First-principles data

Compound, Space group, Case, Theory, Remark, Result
ordered Hf₀.₂₅Ti₀.₇₅Zn, "P4/mmm, no. 123", "neutral hafnium monovacancy, 32-atom supercell", DFT-r2SCAN, "doubtful: the moment doesn't fit the electron count, so bands are partly filled on this k-mesh", calculated gap between filled and empty levels 0.000 eV
Mo₄S₃Se₂Te₃, "Pm, no. 6", "neutral molybdenum monovacancy (next to 4 S and 2 Te), 24-atom supercell", DFT-PBEsol, -, calculated gap between filled and empty levels 0.027 eV
PbSnSSe, "P2/m, no. 10", -, DFT-HSE06, -, calculated gap between filled and empty levels 0.188 eV
LiSnAs (lithium tin arsenide), "R3̄m, no. 166", "neutral tin monovacancy, 24-atom supercell", DFT-HSE06, -, calculated gap between filled and empty levels 0.000 eV
Cd₃Hg₃S₅Te, "P3m1, no. 156", "neutral cadmium-on-mercury antisite (site 1 of 3), 36-atom supercell", HSEsol, "doubtful: the run may have ended in a false, metastable or unconverged electronic or spin state", calculated gap between filled and empty levels 0.167 eV
Sc4C3, I-43d, "Mn substituting for Sc, 1 in 16", r2SCAN+rVV10, -, calculated gap between filled and empty levels 0.000 eV
ZrPdGe, Pnma, "Ti substituting for Zr, 6.25% Ti", DFT-HSE06, -, calculated gap between filled and empty levels 0.000 eV
Ag3In2GaSe6, C2, "neutral In-on-Ag antisite (site 1 of 4), 24-atom cell", DFT-PBEsol, -, calculated gap between filled and empty levels 0.147 eV
MgCu2SnSe4, I-4, "As substituting for Se, 1 in 16", optB86b-vdW, -, calculated gap between filled and empty levels 0.000 eV
Pb₇S₃Se₄, "C2/m, no. 12", -, DFT-HSE06, -, calculated gap between filled and empty levels 0.794 eV
elpasolite-type K2LiFeF6, Fm-3m, -, DFT (LDA), -, calculated gap between filled and empty levels 1.164 eV
In4GaBAs6, P1, "neutral Ga-on-In antisite (site 1 of 4), 36-atom cell", DFT-r2SCAN, -, calculated gap between filled and empty levels 0.015 eV
ferroelectric LiNbO3, R3c, "neutral Li-on-Nb antisite, 40-atom cell", DFT-HSE06, -, calculated gap between filled and empty levels 0.000 eV; net spin moment of the cell 4 μB; largest spin moment on one atom 0.880 μB
β-mercury sulfide, "F4̄3m, no. 216", "manganese substitutional on mercury, 1-in-16 replacement", DFT-r2SCAN, -, calculated gap between filled and empty levels 0.000 eV
calcium metagermanate perovskite, "Pnma, no. 62", "vanadium substitutional on germanium, 1-in-8 replacement", DFT-PBEsol, -, calculated gap between filled and empty levels 0.098 eV
HfPt2S2Se4, P3m1, "neutral Se vacancy (site 3 of 4), 36-atom cell", HSE06+D3(BJ), -, calculated gap between filled and empty levels 0.138 eV
Ta₃Al₂C (tantalum aluminum carbide), "P4₁32, no. 213", "rhodium substitutional on aluminum, 1-in-8 replacement", mBEEF, -, calculated gap between filled and empty levels 0.000 eV
PtSSe, Cm, "I substituting for Se (site 3 of 4), 12.5% I", HSE06+D3(BJ), -, calculated gap between filled and empty levels 0.000 eV
V₃Zn₂N (vanadium zinc nitride), "P4₁32, no. 213", "neutral oxygen interstitial, 24-atom supercell", DFT-HSE06, -, calculated gap between filled and empty levels 0.019 eV
AgCuHgSnTe₄, "I4̄, no. 82", "magnesium substitutional on copper, 1-in-5 replacement", optB88-vdW, -, calculated gap between filled and empty levels 0.000 eV
InGa₂As₃ (indium gallium arsenide), "P4̄m2, no. 115", "neutral gallium-on-arsenic antisite (site 2 of 3), 24-atom supercell", DFT-HSE06, -, calculated gap between filled and empty levels 0.000 eV
Ta2VO6, C2/m, "F substituting for O (next to 1 Ta), 1 in 24", DFT-PBEsol, -, calculated gap between filled and empty levels 0.018 eV
C, R-3m, "Se substituting for C (site 2 of 2), 1 in 52", DFT-r2SCAN, -, calculated gap between filled and empty levels 0.068 eV
TiSn₃S₈ (titanium tin sulfide), "R3̄m, no. 166", "neutral tin interstitial, 24-atom supercell", optB88-vdW, -, calculated gap between filled and empty levels 0.000 eV
W3MoS5Te3, P3m1, "Se substituting for Te (site 1 of 3), 1 in 9", vdW-DF3-opt2, -, calculated gap between filled and empty levels 0.000 eV
intermetallic RbNa₂Au₃Bi₂, "R3̄m, no. 166", -, PBEsol+D3, -, calculated gap between filled and empty levels 0.000 eV
H2CuSeO5, P-1, "neutral F interstitial, 36-atom cell", r2SCANh, -, calculated gap between filled and empty levels 0.873 eV; net spin moment of the cell 3 μB; largest spin moment on one atom 0.842 μB
MgCdHgS₃ (magnesium cadmium mercury sulfide), "P3m1, no. 156", "copper substitutional on mercury (site 2 of 2), 1-in-6 replacement", DFT-HSE06, -, calculated gap between filled and empty levels 0.000 eV
In₃AlP₂Sb₂, "Amm2, no. 38", "neutral aluminum-on-indium antisite (site 2 of 2), 32-atom supercell", AM05, -, calculated gap between filled and empty levels 0.086 eV
Zn₃Mo₂O₉ (zinc molybdenum oxide), "P2₁/m, no. 11", "arsenic substitutional on oxygen (site 7 of 7), 1-in-18 replacement", DFT-r2SCAN, -, calculated gap between filled and empty levels 0.834 eV
SnGe₅ (tin germanide), "P3m1, no. 156", "neutral germanium monovacancy (site 3 of 10), 48-atom supercell", DFT-PBEsol, "doubtful: the moment doesn't fit the electron count, so bands are partly filled on this k-mesh", calculated gap between filled and empty levels 0.000 eV
MgY₂Te₄ (magnesium yttrium telluride), "I4₁/amd, no. 141", "phosphorus substitutional on tellurium, 1-in-16 replacement", DFT-r2SCAN, "doubtful: a missing or small moment may come from starting with too little spin, or none", calculated gap between filled and empty levels 0.000 eV